wz-Ga0.75Sc0.25N with a cation-site Gd concentration of 4.17% (zero stress, one Ga34Sc12Gd2N48 special quasirandom structure (SQS)) was studied in HSE06 (remark: the same calculation in r2SCAN+rVV10 missed its lab check), where its optical permittivity perpendicular to c equals 5.40 and its optical permittivity along c equals 5.51.

Zn and Zr co-doped wurtzite AlN (8.33% and 8.33% of cation sites, respectively) (zero stress, one Al40Zn4Zr4N48 special quasirandom structure (SQS)) was studied in PBEsol (remark: the same calculation in r2SCAN+rVV10 missed its lab check), where its optical permittivity perpendicular to c equals 5.12 and its optical permittivity along c equals 5.46.

wurtzite AlN with Mg on 16.7% of the cation sites and Ta on 8.33% of the cation sites ((0001) film at -1% biaxial strain, one quasi-random Al36Mg8Ta4N48 cell) was studied in r2SCAN (remark: the same calculation in r2SCAN+rVV10 missed its lab check), where its optical permittivity perpendicular to c equals 4.53 and its optical permittivity along c equals 4.79.

wz-Al0.75Sc0.25N with a cation-site Y concentration of 16.7% ((0001) film, in-plane biaxial strain +1%, a single quasi-random Al28Sc12Y8N48 configuration) was studied in r2SCAN+rVV10 (remark: this method missed its lab check), where its optical permittivity perpendicular to c equals 5.26 and its optical permittivity along c equals 5.45.

Within PBEsol, wz-GaN with a cation-site Y concentration of 8.33% ((0001) film, in-plane biaxial strain -1%, a single quasi-random Ga44Y4N48 configuration) (remark: the same calculation in r2SCAN+rVV10 missed its lab check) is found to have an optical permittivity perpendicular to c of 6.00 and an optical permittivity along c of 6.24.

Ca and Ta co-doped wurtzite AlN (25% and 12.5% of cation sites, respectively) (zero stress, one Al30Ca12Ta6N48 special quasirandom structure (SQS)) was studied in r2SCAN+rVV10 (remark: this method missed its lab check), where its optical permittivity perpendicular to c equals 5.08 and its optical permittivity along c equals 5.27.

wurtzite AlN:B with 8.33% cation substitution and B columns running along the c axis (Al44B4N48 cell at its equilibrium lattice parameters) was studied in r2SCAN (remark: the same calculation in r2SCAN+rVV10 missed its lab check), where its optical permittivity perpendicular to c equals 4.25 and its optical permittivity along c equals 4.43.

Zn and Si co-doped wurtzite Al0.75Sc0.25N (2.08% and 2.08% of cation sites, respectively) (zero stress, one Al34Sc12SiZnN48 special quasirandom structure (SQS)) was studied in PBEsol (remark: the same calculation in r2SCAN+rVV10 missed its lab check), where its optical permittivity perpendicular to c equals 5.25 and its optical permittivity along c equals 5.52.

Within LDA, wurtzite AlN with Mg on 8.33% of the cation sites and Hf on 8.33% of the cation sites (stress-free, one quasi-random Al40Mg4Hf4N48 cell) (remark: the same calculation in r2SCAN+rVV10 missed its lab check) is found to have an optical permittivity perpendicular to c of 4.81 and an optical permittivity along c of 5.10.

Zn and Hf co-doped wurtzite AlN (12.5% and 12.5% of cation sites, respectively) (zero stress, one Al36Zn6Hf6N48 special quasirandom structure (SQS)) was studied in PBEsol (remark: the same calculation in r2SCAN+rVV10 missed its lab check), where its optical permittivity perpendicular to c equals 5.28 and its optical permittivity along c equals 5.62.

Within r2SCAN, Mg and Ti co-doped wurtzite AlN (16.7% and 16.7% of cation sites, respectively) ((0001) film, in-plane biaxial strain -1%, a single quasi-random Al32Mg8Ti8N48 configuration) (remark: the same calculation in r2SCAN+rVV10 missed its lab check) is found to have an optical permittivity perpendicular to c of 4.92 and an optical permittivity along c of 5.21.

Within r2SCAN, wz-GaN with a cation-site B concentration of 8.33% ((0001) film, in-plane biaxial strain +3%, a single quasi-random Ga44B4N48 configuration) (remark: the same calculation in r2SCAN+rVV10 missed its lab check) is found to have an optical permittivity perpendicular to c of 5.65 and an optical permittivity along c of 5.57.

wz-Al0.83Sc0.17N with a cation-site Ga concentration of 33.3% (zero stress, one Al24Ga16Sc8N48 special quasirandom structure (SQS)) was studied in LDA (remark: the same calculation in r2SCAN+rVV10 missed its lab check), where its optical permittivity perpendicular to c equals 5.30 and its optical permittivity along c equals 5.50.

Within r2SCAN+rVV10, Sr and Ge co-doped wurtzite AlN (8.33% and 8.33% of cation sites, respectively) (zero stress, one Al40Sr4Ge4N48 special quasirandom structure (SQS)) (remark: this method missed its lab check) is found to have an optical permittivity perpendicular to c of 4.56 and an optical permittivity along c of 4.71.

Within r2SCAN, wurtzite AlN with 2.08% Ca on the cation sublattice and 2.08% O on the anion sublattice (zero stress, one Al47CaN47O special quasirandom structure (SQS)) (remark: the same calculation in r2SCAN+rVV10 missed its lab check) is found to have an optical permittivity perpendicular to c of 4.18 and an optical permittivity along c of 4.37.

Within r2SCAN, Mg and Hf co-doped wurtzite AlN (16.7% and 16.7% of cation sites, respectively) ((0001) film, in-plane biaxial strain -2%, a single quasi-random Al32Mg8Hf8N48 configuration) (remark: the same calculation in r2SCAN+rVV10 missed its lab check) is found to have an optical permittivity perpendicular to c of 4.73 and an optical permittivity along c of 4.97.

Within PBEsol, wz-Ga0.75Sc0.25N with a cation-site Lu concentration of 12.5% (zero stress, one Ga30Sc12Lu6N48 special quasirandom structure (SQS)) (remark: the same calculation in r2SCAN+rVV10 missed its lab check) is found to have an optical permittivity perpendicular to c of 6.31 and an optical permittivity along c of 6.58.

Within r2SCAN, wz-ZnO with a cation-site Sr concentration of 25% (zero stress, one Zn36Sr12O48 special quasirandom structure (SQS)) (remark: the same calculation in r2SCAN+rVV10 missed its lab check) is found to have an optical permittivity perpendicular to c of 4.01 and an optical permittivity along c of 4.03.

Within r2SCAN+rVV10, wurtzite GaN with Mg on 12.5% of the cation sites and Hf on 12.5% of the cation sites (stress-free, one quasi-random Ga36Mg6Hf6N48 cell) (remark: this method missed its lab check) is found to have an optical permittivity perpendicular to c of 5.53 and an optical permittivity along c of 5.77.

Within r2SCAN, cation-deficient wurtzite Al0.67Sc0.33N with 4.17% of cation sites vacant to compensate Ti on 12.5% of cation sites (zero stress, one Al24Sc16Ti6N48 special quasirandom structure (SQS)) (remark: the same calculation in r2SCAN+rVV10 missed its lab check) is found to have an optical permittivity perpendicular to c of 5.51 and an optical permittivity along c of 5.94.

Within HSE06, O-doped wurtzite Al0.67Sc0.33N with O on 12.5% of anion sites and charge-compensating vacancies on 4.17% of cation sites (zero stress, one Al30Sc16N42O6 special quasirandom structure (SQS)) (remark: the same calculation in r2SCAN+rVV10 missed its lab check) is found to have an optical permittivity perpendicular to c of 4.50 and an optical permittivity along c of 4.63.

wz-AlN with a cation-site Y concentration of 16.7% ((0001) film, in-plane biaxial strain -1%, a single quasi-random Al40Y8N48 configuration) was studied in LDA (remark: the same calculation in r2SCAN+rVV10 missed its lab check), where its optical permittivity perpendicular to c equals 5.06 and its optical permittivity along c equals 5.23.

wurtzite AlN with Ca on 25% of the cation sites and Hf on 25% of the cation sites (stress-free, one quasi-random Al24Ca12Hf12N48 cell) was studied in LDA (remark: the same calculation in r2SCAN+rVV10 missed its lab check), where its optical permittivity perpendicular to c equals 5.68 and its optical permittivity along c equals 5.96.

Within LDA, wz-AlN with a cation-site Y concentration of 8.33% ((0001) film, in-plane biaxial strain -3%, a single quasi-random Al44Y4N48 configuration) (remark: the same calculation in r2SCAN+rVV10 missed its lab check) is found to have an optical permittivity perpendicular to c of 4.74 and an optical permittivity along c of 4.98.

Zn and Zr co-doped wurtzite GaN (8.33% and 8.33% of cation sites, respectively) ((0001) film, in-plane biaxial strain -2%, a single quasi-random Ga40Zn4Zr4N48 configuration) was studied in r2SCAN (remark: the same calculation in r2SCAN+rVV10 missed its lab check), where its optical permittivity perpendicular to c equals 5.63 and its optical permittivity along c equals 5.98.

Within LDA, cation-deficient wurtzite Al0.67Sc0.33N with 4.17% of cation sites vacant to compensate Ge on 12.5% of cation sites (zero stress, one Al24Sc16Ge6N48 special quasirandom structure (SQS)) (remark: the same calculation in r2SCAN+rVV10 missed its lab check) is found to have an optical permittivity perpendicular to c of 5.55 and an optical permittivity along c of 5.81.

Within r2SCAN, wurtzite AlN with B on 16.7% of the cation sites and Lu on 16.7% of the cation sites (stress-free, one quasi-random Al32B8Lu8N48 cell) (remark: the same calculation in r2SCAN+rVV10 missed its lab check) is found to have an optical permittivity perpendicular to c of 4.84 and an optical permittivity along c of 4.96.

wurtzite AlN with Ca on 8.33% of the cation sites and Si on 8.33% of the cation sites ((0001) film at -3% biaxial strain, one quasi-random Al40Ca4Si4N48 cell) was studied in r2SCAN+rVV10 (remark: this method missed its lab check), where its optical permittivity perpendicular to c equals 4.30 and its optical permittivity along c equals 4.56.

Within r2SCAN+rVV10, Li and Ti co-doped wurtzite GaN (12.5% and 25% of cation sites, respectively) (zero stress, one Ga30Ti12Li6N48 special quasirandom structure (SQS)) (remark: this method missed its lab check) is found to have an optical permittivity perpendicular to c of 6.09 and an optical permittivity along c of 6.45.

wurtzite GaN with Ca on 12.5% of the cation sites and Zr on 12.5% of the cation sites (stress-free, one quasi-random Ga36Ca6Zr6N48 cell) was studied in LDA (remark: the same calculation in r2SCAN+rVV10 missed its lab check), where its optical permittivity perpendicular to c equals 6.28 and its optical permittivity along c equals 6.47.

Mg and Hf co-doped wurtzite GaN (8.33% and 8.33% of cation sites, respectively) ((0001) film, in-plane biaxial strain -2%, a single quasi-random Ga40Mg4Hf4N48 configuration) was studied in r2SCAN (remark: the same calculation in r2SCAN+rVV10 missed its lab check), where its optical permittivity perpendicular to c equals 5.38 and its optical permittivity along c equals 5.68.

Within PBEsol, wz-AlN with a cation-site Lu concentration of 8.33% ((0001) film, in-plane biaxial strain -3%, a single quasi-random Al44Lu4N48 configuration) (remark: the same calculation in r2SCAN+rVV10 missed its lab check) is found to have an optical permittivity perpendicular to c of 4.77 and an optical permittivity along c of 5.03.